| Compound | Symmetry | System | Theory | Remark | Result |
|---|---|---|---|---|---|
| ordered In0.5Al0.25Ga0.25Te0.5Se0.5 | P1 | - | MS0 | doubtful: it includes the strain energy of another functional's geometry | ΔE_f -0.43 eV/atom |
| Ag1 Cu2 Sb1 Te4 | I-42m | at 6 GPa | r2SCAN+SOC | - | average volume per atom 26.9 Å³/atom |
| ordered In0.25Al0.75P | Amm2 | - | r2SCAN | - | average volume per atom 21.7 Å³/atom |
| tribarium diantimonide | P-3m1 | - | r2SCAN | - | calculated smallest valence-to-conduction band gap at the same k-point 0.867 eV |
| CaInMnF6 | P312 | - | PBEsol | - | spin polarisation of the electronic states near the Fermi level 100 %; maximum spin magnetic moment on a single atom 3.527 μ_B |
| Rh4S3OCl4 | P3m1 | - | LDA | - | hole effective mass m_h* harmonically averaged over directions 1.604 m_0 |
| Al1 La1 Se2 | Pmn21 | - | r2SCAN | - | calculated bandgap energy 1.37 eV |
| ordered Sc0.25In0.5Al0.25N | Cmmm | - | PBEsol | doubtful: two programs disagree under PBEsol | hole effective mass m_h* harmonically averaged over directions 0.444 m_0 |
| LaYP2 | P4/mmm | - | r2SCAN | - | ρ_calc 4.717 g/cm^3; average distance from each atom to its closest neighbor 2.940 angstrom; avg. distance from La to its 6 NNs 2.944 angstrom; avg. distance from Y to its 6 NNs 2.944 angstrom |
| CrN | P-6m2 | - | HSE06 | - | calculated bandgap energy 0.00 eV |
| Al7 Cu1 La2 | P4mm | - | HSE06 | - | average volume per atom 20.4 Å³/atom |
| InGa4N2As3 | R3m | at 6 GPa | r2SCAN | - | change in cell volume -6.045 % |
| ordered NaGa0.5Al0.5O2 | I-4 | - | PBEsol | - | ΔE_f -2.24 eV/atom |
| ordered GaTe0.5Se0.5 | R3m | +3% biaxial strain in the (0001) plane | r2SCAN+D3(BJ) | - | average volume per atom 28.5 Å³/atom |
| ScAuS2 | R3m | - | DD-PBE0+SOC | - | calculated bandgap energy 1.14 eV |
| ordered In0.5Ga0.5BSb2 | Amm2 | - | r2SCAN | - | lowest zone-center optical phonon frequency (negative if imaginary) 24.52 1/cm |
| PdP2O6 | Pmna | +1.5% uniaxial strain along [100] | optB88-vdW | - | calculated smallest valence-to-conduction band gap at the same k-point 1.812 eV |
| Ag1 F3 Na2 | Immm | - | PBEsol | - | average electron effective mass 0.53 m_0 |
| Co1 Fe1 Rh1 Si1 | F-43m | - | OFR2 | - | average volume per atom 11.9 Å³/atom |
| Br1 Cl1 Fr1 K1 | P2/m | - | r2SCAN | - | static ε_r 5.8 |
| AlB2N3 | P-4m2 | +1% biaxial strain in the (001) plane | HSE06 | - | average volume per atom 7.3 Å³/atom |
| CsOsF6 | R-3m | +3.6% shear strain between [1-100] and [11-20] | PBEsol+SOC | - | maximum spin magnetic moment on a single atom 2.024 μ_B; maximum on-site orbital magnetic moment (absolute value) 0.146 μ_B |
| Ag1 F5 Fr1 | C2/m | +2% biaxial strain in the (010) plane, other dimensions held | r2SCAN | - | average distance from each atom to its closest neighbor 2.140 angstrom; minimum first-shell coordination distance d_min of F 1.911 angstrom; longest F–neighbour distance in the first coordination sphere 2.108 angstrom |
| ordered GeS0.25Se0.5Te0.25 | C2/m | - | HSE06 | - | calculated smallest valence-to-conduction band gap at the same k-point 0.383 eV |
| Al1 Mg1 Pd2 | Fm-3m | - | HSE06 | doubtful: it includes the strain energy of another functional's geometry | ΔE_f -0.98 eV/atom |
| Ag3 Au2 Mg3 | P-62m | - | SevenNet-0 (machine-learned potential) | - | bulk modulus B_0 68 GPa |
| TiAl3-type Pd3In | - | - | PET-OMat-S (machine-learned potential) | - | lowest zone-center optical phonon frequency (negative if imaginary) 122.6 1/cm |
| S1 Te1 Ti1 | P3m1 | - | rVV10 | - | DOS within ~0.2 eV of E_F 0.602 states/eV per atom |
| Au1 F1 Ra1 S1 | P4/nmm | - | MS-PBEl | - | hole effective mass m_h* harmonically averaged over directions 0.676 m_0 |
| VRu2 | Immm | +1.6% biaxial strain in the (100) plane, other dimensions held | r2SCAN | - | lowest zone-center optical phonon frequency (negative if imaginary) 63.33 1/cm |
| K2 Li1 P1 | R3m | - | HSE06 | doubtful: it relaxed to a cell whose proportions differ from the given one's by over 8% | lowest zone-center optical phonon frequency (negative if imaginary) 108.5 1/cm |
| ordered Hf0.5Zr0.25Ti0.25SSe | C2/m | - | rVV10 | - | lowest zone-center optical phonon frequency (negative if imaginary) -83.10 1/cm |